DFT results

La2GdB10O19 (C2)
functional: DFT-r2SCAN
magnetic moment at the Gd site: 6.89 μ_B

CrMnPd4Ga2 (P4/mmm)
functional: DFT-r2SCAN
per-atom electron population of the occupied Cr(3d) states: 4.9
EF-referenced center of mass of the occupied Cr 3d partial DOS: -2.02 eV
per-atom electron population of the occupied Mn(3d) states: 5.4
EF-referenced center of mass of the occupied Mn 3d partial DOS: -3.65 eV
per-atom electron population of the occupied Pd(4d) states: 9.3
EF-referenced center of mass of the occupied Pd 4d partial DOS: -3.83 eV

Ca2Mg2Cu (Ibam)
functional: DFT-r2SCAN
first-neighbor distance r(Mg–Cu): 2.74 Å
first-neighbor distance r(Ca–Cu): 3.04 Å

SiBiP (Pc)
functional: r2SCAN+rVV10
EF-referenced center of mass of the occupied P 3p partial DOS: -3.83 eV

K3Tl3MnO8 (R-3m)
functional: DFT-r2SCAN
average volume per atom: 15.7 A^3/atom

Mg2ZrCo9 (R-3m)
functional: DFT-r2SCAN
Co–Co nearest-neighbor distance: 2.38 Å
first-neighbor distance r(Zr–Co): 2.78 Å
first-neighbor distance r(Mg–Co): 2.79 Å

InVF2 (R-3m)
functional: DFT-HSE06
maximum magnitude of the atomic-sphere moment μ(V): 2.28 μ_B

ordered SrNi2Sn1.5Ge0.5 (P-4m2)
functional: DFT-r2SCAN
average partial charge on strontium by Bader partitioning: 1.38 e
average partial charge on nickel by Bader partitioning: -0.50 e
average partial charge on tin by Bader partitioning: -0.13 e
average partial charge on germanium by Bader partitioning: -0.35 e

SrEuCu2S2F2 (P4mm)
functional: DFT-r2SCAN
per-atom electron population of the occupied S(3p) states: 5.0
S 3p-band center vs. VBM (occupied states): -5.33 eV
per-atom electron population of the occupied F(2p) states: 5.6
F 2p-band center vs. VBM (occupied states): -7.46 eV

NbFe2Pd6 (C2/m)
functional: DFT-r2SCAN
bare plasma frequency ωpl: 4.10 eV
√⟨v_F²⟩: 3.82 ×10⁵ m/s
resistivity–mean free path product (ρλ): 12.4 ×10⁻¹⁶ Ω m²
smallest intraband plasma frequency: 3.46 eV
largest intraband plasma frequency: 4.71 eV
ρλ product along the best axis: 10.3 ×10⁻¹⁶ Ω m²

Ra3OsO6 (I4/m)
functional: DFT-r2SCAN
first-neighbor distance r(Os–O): 1.91 Å
first-neighbor distance r(Ra–O): 2.62 Å

Rb2AgBr3 (Pnma)
functional: r2SCAN+rVV10
average Bader volume of Rb: 27.9 Å³
average Bader volume of Ag: 23.8 Å³
average Bader volume of Br: 40.0 Å³

YAgInSn (Pmmm)
functional: DFT-r2SCAN
shear modulus: 37.5 GPa
Young's modulus of elasticity: 95.5 GPa
negative ratio of transverse to axial strain: 0.27
theoretical density: 7.70 g cm⁻³
inverse volume compressibility: 69.6 GPa
elastic anisotropy (universal index): 0.20

CaScSn2 (Amm2)
functional: DFT-r2SCAN
bare plasma frequency ωpl: 3.29 eV
√⟨v_F²⟩: 3.97 ×10⁵ m/s
resistivity–mean free path product (ρλ): 19.2 ×10⁻¹⁶ Ω m²
smallest intraband plasma frequency: 2.00 eV
largest intraband plasma frequency: 4.52 eV
ρλ product along the best axis: 10.4 ×10⁻¹⁶ Ω m²

Sr2IrPd3Sn4 (P-4m2)
functional: DFT-r2SCAN
shear modulus: 22.6 GPa
Young's modulus of elasticity: 62.4 GPa
negative ratio of transverse to axial strain: 0.38
theoretical density: 8.41 g cm⁻³
inverse volume compressibility: 83.4 GPa
elastic anisotropy (universal index): 0.99

Rh5GaSn2 (Pbam)
functional: DFT-r2SCAN
DOS at EF with SOC: 0.69 per eV per atom

W2MoTe2Se4 (P3m1)
functional: r2SCAN+rVV10
VB1–VB2 splitting: 0.47 eV

In2Se5 (C2/m)
functional: r2SCAN+rVV10
me*: 0.24 m₀

LiNpSnCl6 (P-31c)
functional: r2SCAN+rVV10
average volume per atom: 26.9 A^3/atom

ScIrH3 (Cmcm)
functional: DFT-r2SCAN
partial DOS of Sc 3d states at EF per eV and Sc atom: 0.26
partial DOS of Ir 5d states at EF per eV and Ir atom: 0.16
partial DOS of H 1s states at EF per eV and H atom: 0.016

Sr2AgAu3Bi4 (P-4m2)
functional: r2SCAN+rVV10
first-neighbor distance r(Au–Bi): 2.72 Å
first-neighbor distance r(Ag–Bi): 2.88 Å
first-neighbor distance r(Sr–Bi): 3.60 Å

NbV2Al2 (C2/m)
functional: DFT-r2SCAN
partial DOS of Nb 4d states at EF per eV and Nb atom: 0.44
partial DOS of V 3d states at EF per eV and V atom: 0.70
partial DOS of Al 3p states at EF per eV and Al atom: 0.12

NaMg2CoH8 (P-3m1)
functional: DFT-r2SCAN
magnitude of e²qQ/h at the Mg site: 8.91 MHz
frequency of the uppermost Mg NQR line: 2.67 MHz
electric field gradient (EFG) Vzz at cobalt nuclei: -0.18 ×10²¹ V/m²
ηQ(Co): 0.00
magnitude of e²qQ/h at the Co site: 1.83 MHz
frequency of the uppermost Co NQR line: 0.392 MHz

CsKBiF6 (P-31c)
functional: DFT-r2SCAN
electric field gradient (EFG) Vzz at cesium nuclei: 1.14 ×10²¹ V/m²
ηQ(Cs): 0.00
magnitude of e²qQ/h at the Cs site: 0.094 MHz
frequency of the uppermost Cs NQR line: 0.020 MHz
electric field gradient (EFG) Vzz at potassium nuclei: 1.77 ×10²¹ V/m²
ηQ(K): 0.00